Relaxed structures from a DFT study of S on P's site at the In core of the 30° Shockley partial in InP (F-43m)

They can include metastable forms and reference structures, such as a clean host or a free molecule. Learned potentials proposed many of the starting structures, and made any amorphous part.

The defect in the dipole's cell (In288P287S, charge +3), relaxed in r2SCAN:
576
Lattice="22.3452 -20.4671 0.9988 21.172 20.4671 -0.9253 0 0 16.707" pbc="T T T"
P 13.006 9.783 -0.402
P 27.511 9.784 -0.254
In 15.434 10.621 -0.276
In 29.904 10.647 -0.338
P 15.465 13.189 -0.256
In 17.965 3.836 -0.15
P 17.893 6.388 -0.224
P 25.14 6.376 -0.188
In 20.309 7.227 -0.188
In 27.532 7.238 -0.247
P 20.283 9.782 -0.208
In 22.694 10.629 -0.202
P 22.698 13.184 -0.167
In 17.892 14.032 -0.177
In 25.103 14.037 -0.201
P 22.81 2.966 -0.099
In 25.203 3.825 -0.125
P 17.963 16.597 -0.085
P 25.129 16.59 -0.12
In 20.392 17.464 -0.064
In 15.859 0.442 0.039
In 22.947 0.415 0.043
P 13.522 -0.479 0.141
In 20.705 -2.982 0.177
In 13.55 -3.032 0.293
In 28.001 -3.003 0.251
P 30.526 -7.238 0.398
P 32.969 -3.758 0.38
In 11.177 -6.56 0.481
In 32.944 -6.358 0.49
P 11.227 -4.048 0.492
P 8.739 -7.284 0.62
In 6.347 -3.006 0.735
In 35.421 -3.036 0.81
P 6.39 -0.445 0.869
In 4.057 0.467 0.988
P 42.945 -0.441 1.097
P 35.724 -0.466 1.186
In 40.56 0.427 1.165
P 4.404 3 1.239
In 6.86 3.828 1.303
P 6.92 6.385 1.421
In 35.998 3.95 1.477
P 35.985 6.474 1.543
P 9.973 -0.637 1.63
In 33.553 0.651 1.573
In 9.359 7.194 1.62
P 11.892 2.919 1.719
P 33.583 3.14 1.681
In 31.141 7.295 1.72
P 31.138 9.83 1.732
In 11.793 10.651 1.669
In 14.302 3.823 1.848
P 14.244 6.38 1.767
P 28.76 6.403 1.835
P 16.653 9.785 1.824
In 26.304 10.634 1.842
In 28.787 3.858 1.887
P 21.522 6.377 1.908
In 16.667 7.225 1.855
In 23.926 7.228 1.899
P 23.902 9.781 1.884
In 19.073 10.627 1.88
P 19.093 13.187 1.913
P 26.305 13.185 1.873
In 21.509 14.04 1.931
P 19.183 2.976 1.959
P 26.42 2.966 1.968
In 21.59 3.824 1.977
P 21.567 16.599 2.019
In 23.98 17.466 1.995
P 24.191 -0.443 2.13
P 31.391 -0.441 2.109
In 12.243 0.409 2.144
In 19.348 0.428 2.141
In 26.582 0.417 2.11
In 21.944 -16.614 2.236
P 16.949 -0.426 2.188
P 19.523 -17.48 2.278
P 22.006 -14.059 2.327
In 24.428 -13.209 2.337
In 22.001 -6.389 2.342
P 21.935 -3.834 2.269
In 17.104 -2.977 2.301
In 24.346 -2.996 2.282
In 17.231 -13.165 2.385
P 17.209 -10.622 2.419
P 24.447 -10.65 2.371
In 19.623 -9.781 2.371
In 26.87 -9.81 2.42
P 19.589 -7.23 2.357
P 26.862 -7.246 2.392
In 14.755 -6.396 2.445
P 14.71 -3.844 2.407
P 29.251 -3.835 2.374
In 31.679 -3.009 2.432
In 29.284 -6.409 2.469
In 9.962 -3.1 2.475
P 31.725 -10.694 2.566
In 12.378 -9.804 2.563
P 12.359 -7.262 2.605
P 34.161 -7.233 2.607
In 7.532 -6.433 2.715
In 36.597 -6.427 2.824
P 7.559 -3.885 2.773
In 7.822 0.428 2.8
P 36.65 -3.851 2.909
In 39.098 -3.019 3.002
P 2.969 -0.441 3.095
P 39.298 -0.452 3.221
In 0.585 0.435 3.152
In 36.948 0.477 3.301
P 8.133 2.926 3.376
P 37.107 3.019 3.55
In 10.592 3.719 3.747
P 10.583 6.304 3.731
In 34.784 7.287 3.657
In 32.321 3.949 3.798
P 32.368 6.472 3.79
In 13 7.203 3.838
P 13.005 9.779 3.777
In 29.922 10.666 3.83
In 27.54 7.25 3.928
P 27.524 9.798 3.92
In 15.43 10.626 3.902
P 15.455 13.196 3.924
P 15.527 2.97 3.974
P 29.992 3.001 3.984
In 17.952 3.817 4.033
In 25.204 3.831 4.05
P 17.887 6.374 3.955
P 25.148 6.382 3.985
In 20.304 7.221 3.992
P 20.286 9.779 3.97
In 22.698 10.632 3.976
P 22.715 13.191 4.009
In 17.883 14.033 4
In 25.124 14.052 3.976
P 22.814 2.969 4.072
P 17.942 16.597 4.091
P 25.191 16.612 4.055
In 20.369 17.458 4.113
P 27.784 -0.457 4.224
P 20.585 -0.438 4.215
In 15.662 0.426 4.24
In 22.974 0.419 4.203
In 30.134 0.466 4.171
P 23.126 -17.476 4.324
In 25.553 -16.614 4.334
In 18.359 -16.599 4.381
P 25.626 -14.059 4.43
In 20.814 -13.195 4.423
P 23.213 -7.239 4.438
In 18.382 -6.389 4.448
P 18.321 -3.838 4.382
P 25.574 -3.845 4.39
In 20.721 -2.989 4.352
In 27.991 -3.013 4.438
P 13.223 -0.434 4.369
P 18.397 -14.047 4.464
In 28.053 -13.218 4.501
P 28.087 -10.655 4.52
P 20.818 -10.64 4.459
In 16.008 -9.788 4.52
In 23.235 -9.796 4.456
P 15.977 -7.242 4.515
In 25.631 -6.406 4.469
In 13.477 -2.983 4.474
P 13.604 -10.649 4.615
In 30.514 -9.82 4.635
P 30.524 -7.24 4.579
P 32.971 -3.773 4.579
In 11.114 -6.351 4.667
In 32.946 -6.372 4.675
P 11.059 -3.764 4.685
P 8.735 -7.255 4.793
In 6.435 -3 4.904
In 35.42 -3.018 4.997
P 6.734 -0.442 4.994
In 4.29 0.425 5.131
P 42.86 -0.446 5.273
In 40.48 0.434 5.339
P 35.694 -0.445 5.364
P 4.441 2.979 5.406
In 6.883 3.811 5.461
P 6.931 6.374 5.584
In 35.986 3.938 5.671
P 35.98 6.467 5.735
In 9.363 7.194 5.789
In 11.795 10.651 5.847
In 33.534 0.669 5.879
P 11.842 2.885 5.926
P 33.563 3.155 5.881
P 14.23 6.357 5.949
In 31.135 7.3 5.889
P 31.134 9.835 5.902
In 14.274 3.792 6.037
P 28.754 6.405 6.01
In 16.656 7.213 6.03
P 16.648 9.776 5.997
In 26.306 10.625 6.019
P 19.193 2.975 6.134
P 26.406 2.966 6.145
In 28.773 3.862 6.075
P 21.527 6.375 6.084
In 23.933 7.223 6.076
P 23.903 9.776 6.061
In 19.07 10.623 6.054
P 19.094 13.184 6.082
P 26.3 13.175 6.056
In 21.51 14.04 6.1
In 21.6 3.822 6.155
P 21.572 16.6 6.181
In 23.984 17.476 6.15
P 31.364 -0.451 6.287
P 16.972 -0.435 6.286
P 24.158 -0.449 6.311
In 19.365 0.426 6.277
In 26.539 0.415 6.287
In 21.934 -16.612 6.418
P 19.514 -17.48 6.46
P 22.001 -14.057 6.505
In 24.42 -13.202 6.516
P 24.444 -10.645 6.548
P 19.584 -7.232 6.542
In 21.996 -6.393 6.524
P 14.712 -3.853 6.533
P 21.928 -3.839 6.454
In 17.104 -2.985 6.457
In 24.337 -3.001 6.463
In 17.223 -13.168 6.567
P 17.206 -10.624 6.606
In 19.619 -9.783 6.553
In 26.867 -9.81 6.601
P 26.859 -7.247 6.57
In 14.761 -6.403 6.601
P 29.243 -3.839 6.557
In 31.67 -3.014 6.626
In 12.105 0.402 6.565
P 31.727 -10.696 6.741
In 12.376 -9.81 6.695
P 12.362 -7.269 6.693
In 29.281 -6.412 6.651
P 34.161 -7.235 6.79
In 7.528 -6.451 6.904
In 9.928 -3.1 6.915
In 36.591 -6.41 7.006
P 7.53 -3.907 6.994
P 36.636 -3.834 7.101
In 39.088 -3.013 7.184
P 2.992 -0.428 7.18
In 7.682 0.445 7.226
In 0.599 0.435 7.261
P 39.268 -0.449 7.413
In 36.901 0.461 7.537
P 8.09 2.963 7.577
P 9.933 -0.628 7.74
P 37.1 3.009 7.739
In 34.767 7.314 7.834
In 10.561 3.739 7.943
P 10.575 6.318 7.91
In 32.313 3.966 7.987
P 32.353 6.492 7.966
In 12.996 7.207 8.015
P 13.006 9.783 7.955
In 29.91 10.64 8.008
P 15.557 2.974 8.146
P 17.895 6.386 8.129
In 27.54 7.232 8.113
P 20.285 9.781 8.145
P 27.515 9.78 8.101
In 15.432 10.627 8.075
P 15.463 13.196 8.093
P 29.984 3.001 8.155
In 17.968 3.835 8.204
In 25.21 3.821 8.24
P 25.145 6.372 8.167
In 20.311 7.226 8.166
In 22.696 10.628 8.152
P 22.7 13.183 8.185
In 17.892 14.034 8.172
In 25.105 14.036 8.152
P 25.13 16.589 8.232
In 30.092 0.46 8.328
P 22.814 2.965 8.257
P 17.962 16.597 8.256
In 20.39 17.466 8.283
P 27.741 -0.457 8.381
P 20.544 -0.432 8.401
In 15.862 0.442 8.393
In 22.946 0.413 8.39
P 23.133 -17.478 8.491
In 25.562 -16.618 8.493
In 20.704 -2.983 8.529
P 13.524 -0.479 8.495
In 18.345 -16.605 8.562
P 18.396 -14.052 8.641
P 25.629 -14.062 8.596
In 20.81 -13.199 8.602
P 20.819 -10.645 8.636
In 23.234 -9.801 8.636
P 23.212 -7.244 8.616
In 18.368 -6.382 8.627
In 25.628 -6.408 8.647
P 18.298 -3.829 8.561
P 25.567 -3.85 8.566
In 13.551 -3.032 8.646
In 27.979 -3.006 8.617
In 28.06 -13.232 8.668
P 28.088 -10.665 8.695
In 15.993 -9.777 8.698
P 15.958 -7.228 8.697
P 13.578 -10.61 8.794
In 30.515 -9.824 8.812
P 30.524 -7.245 8.758
In 11.178 -6.561 8.834
P 11.228 -4.049 8.846
P 32.975 -3.772 8.759
In 32.944 -6.364 8.855
P 8.741 -7.289 8.97
In 6.348 -3.008 9.087
In 35.414 -2.951 9.189
P 6.391 -0.446 9.22
In 4.058 0.466 9.337
P 42.934 -0.439 9.431
In 40.544 0.426 9.485
P 35.592 -0.394 9.575
P 4.406 3 9.593
In 6.86 3.828 9.657
In 35.945 3.923 9.842
P 6.92 6.385 9.775
P 35.98 6.458 9.895
P 9.974 -0.637 9.984
P 33.537 3.144 10.033
In 9.36 7.195 9.974
In 11.794 10.654 10.026
P 11.892 2.919 10.072
P 14.245 6.379 10.121
In 31.136 7.307 10.069
P 31.135 9.841 10.089
In 14.303 3.822 10.201
P 28.764 6.392 10.196
In 16.667 7.225 10.206
P 16.653 9.785 10.172
P 23.904 9.779 10.238
In 19.073 10.628 10.231
In 26.306 10.633 10.195
P 26.305 13.185 10.227
P 19.186 2.975 10.314
P 26.43 2.965 10.335
In 21.594 3.822 10.334
In 28.81 3.841 10.273
P 21.525 6.375 10.263
In 23.93 7.226 10.254
P 19.093 13.188 10.262
In 21.508 14.042 10.281
In 23.979 17.467 10.345
P 31.26 -0.466 10.392
P 21.566 16.601 10.367
P 16.954 -0.425 10.543
P 24.17 -0.447 10.487
In 12.244 0.409 10.498
In 19.354 0.427 10.497
In 26.556 0.413 10.469
P 19.519 -17.485 10.632
In 21.938 -16.618 10.591
P 21.927 -3.839 10.624
In 24.336 -2.999 10.638
In 33.492 0.678 10.613
P 22.004 -14.062 10.681
In 17.219 -13.171 10.738
In 24.425 -13.213 10.691
P 24.443 -10.655 10.725
In 19.619 -9.785 10.725
P 26.853 -7.256 10.746
P 19.585 -7.233 10.711
In 21.996 -6.393 10.697
P 29.226 -3.852 10.731
In 17.106 -2.977 10.655
P 17.206 -10.627 10.773
In 26.865 -9.817 10.774
In 14.756 -6.394 10.798
In 29.272 -6.417 10.825
P 14.712 -3.842 10.761
In 9.962 -3.1 10.828
In 31.639 -2.984 10.773
P 31.726 -10.694 10.922
In 12.377 -9.8 10.915
P 12.359 -7.259 10.96
P 34.164 -7.23 10.967
In 7.533 -6.435 11.065
P 7.56 -3.886 11.126
In 36.597 -6.412 11.172
In 7.82 0.427 11.153
P 36.659 -3.84 11.255
In 39.112 -3.02 11.352
P 2.966 -0.441 11.442
In 0.582 0.434 11.49
P 39.361 -0.464 11.562
In 36.982 0.366 11.646
P 8.133 2.925 11.729
P 37.089 2.952 11.886
In 34.787 7.298 11.992
In 10.592 3.719 12.1
In 32.325 4.02 12.089
P 10.583 6.303 12.085
P 13.006 9.779 12.131
P 32.361 6.525 12.165
In 13 7.203 12.192
In 29.919 10.672 12.185
P 15.527 2.97 12.327
P 17.887 6.375 12.307
P 25.149 6.38 12.342
In 20.304 7.223 12.344
In 27.541 7.25 12.279
P 20.285 9.781 12.322
P 27.523 9.798 12.275
In 15.431 10.624 12.251
In 22.697 10.634 12.328
P 15.46 13.192 12.267
In 25.123 14.054 12.328
P 22.817 2.968 12.431
P 30.043 2.957 12.355
In 17.952 3.817 12.385
In 25.209 3.828 12.409
P 22.714 13.193 12.361
In 17.886 14.03 12.353
P 17.95 16.592 12.444
P 25.188 16.614 12.408
In 30.124 0.377 12.529
In 20.373 17.458 12.465
P 27.744 -0.458 12.586
P 20.588 -0.437 12.575
In 15.664 0.426 12.593
In 22.978 0.418 12.57
P 23.127 -17.477 12.675
In 18.328 -16.616 12.73
In 25.553 -16.614 12.686
P 25.563 -3.852 12.744
P 18.321 -3.837 12.737
In 20.721 -2.988 12.708
P 13.224 -0.433 12.723
P 18.39 -14.061 12.813
P 25.628 -14.058 12.784
In 20.807 -13.203 12.775
P 20.814 -10.647 12.812
In 23.231 -9.801 12.81
P 23.208 -7.244 12.793
In 18.383 -6.388 12.803
In 25.626 -6.41 12.823
In 13.477 -2.982 12.828
In 27.975 -3.008 12.792
In 28.055 -13.216 12.855
P 28.09 -10.652 12.874
In 16.011 -9.784 12.872
P 15.978 -7.239 12.869
P 30.532 -7.232 12.93
P 32.987 -3.736 12.912
P 13.606 -10.64 12.969
In 30.518 -9.811 12.989
In 11.114 -6.348 13.021
In 32.949 -6.335 13.023
P 11.059 -3.762 13.039
P 8.734 -7.25 13.148
In 6.433 -3.001 13.256
P 6.729 -0.441 13.346
In 35.454 -2.99 13.351
In 33.587 0.62 13.42
In 4.284 0.425 13.483
P 42.888 -0.448 13.625
In 40.514 0.429 13.684
P 35.838 -0.463 13.789
P 4.441 2.979 13.759
In 6.883 3.811 13.814
P 6.931 6.374 13.938
In 36.043 3.941 13.99
P 35.971 6.461 14.077
In 9.364 7.195 14.142
S 33.572 3.154 14.22
In 11.794 10.657 14.197
P 11.841 2.885 14.279
P 14.23 6.356 14.302
In 31.117 7.322 14.25
P 16.648 9.776 14.349
P 31.131 9.851 14.265
In 14.273 3.791 14.389
In 28.795 3.853 14.399
P 21.525 6.376 14.437
P 28.752 6.4 14.366
In 16.655 7.213 14.382
In 23.929 7.226 14.427
P 23.9 9.779 14.414
In 19.069 10.623 14.408
In 26.303 10.629 14.37
P 19.093 13.184 14.439
P 26.298 13.179 14.409
P 19.19 2.976 14.487
P 26.422 2.967 14.504
In 21.596 3.824 14.507
In 21.509 14.041 14.455
P 21.571 16.601 14.538
In 23.983 17.477 14.505
P 16.972 -0.435 14.641
P 31.512 -0.352 14.617
In 19.364 0.427 14.634
P 24.171 -0.445 14.682
In 26.557 0.416 14.662
P 19.513 -17.481 14.804
In 21.933 -16.611 14.768
P 21.929 -3.838 14.81
In 17.104 -2.984 14.811
In 24.339 -2.999 14.818
P 22.003 -14.056 14.857
In 17.224 -13.175 14.914
In 24.422 -13.198 14.868
P 24.448 -10.641 14.901
In 19.619 -9.787 14.906
P 19.584 -7.234 14.896
P 26.87 -7.236 14.922
In 21.997 -6.393 14.878
P 14.712 -3.852 14.887
P 29.27 -3.813 14.897
In 31.685 -2.914 14.936
In 12.104 0.402 14.918
P 17.204 -10.63 14.958
In 12.376 -9.805 15.047
In 26.872 -9.801 14.953
P 12.361 -7.266 15.047
In 14.761 -6.402 14.955
In 29.293 -6.388 14.996
P 31.728 -10.693 15.094
P 34.162 -7.228 15.135
In 7.526 -6.448 15.259
P 7.528 -3.904 15.348
In 9.926 -3.099 15.268
In 36.6 -6.43 15.354
P 36.663 -3.862 15.441
In 39.106 -3.015 15.54
P 2.994 -0.428 15.539
In 0.601 0.435 15.624
In 7.678 0.444 15.579
P 39.355 -0.458 15.783
In 37.002 0.449 15.857
P 8.089 2.962 15.931
P 9.931 -0.628 16.093
P 37.1 3.001 16.077
In 34.784 7.322 16.184
In 10.56 3.739 16.296
P 10.574 6.318 16.263
P 32.37 6.498 16.308
In 32.305 3.989 16.366
In 12.996 7.207 16.367
P 15.555 2.975 16.5
P 30.001 2.995 16.499
P 27.816 -0.446 16.748
In 30.184 0.45 16.652
P 23.133 -17.477 16.843
In 25.562 -16.617 16.846
P 20.545 -0.431 16.758
In 18.354 -16.604 16.908
P 25.63 -14.06 16.949
P 18.299 -3.828 16.915
P 25.584 -3.84 16.919
P 18.398 -14.052 16.992
In 20.815 -13.197 16.953
In 28.061 -13.229 17.021
P 28.09 -10.661 17.047
P 20.822 -10.642 16.989
In 23.239 -9.796 16.988
P 15.96 -7.227 17.05
P 23.22 -7.239 16.969
In 18.37 -6.381 16.981
In 25.637 -6.401 16.998
P 13.58 -10.606 17.144
In 15.997 -9.775 17.05
In 30.516 -9.819 17.163
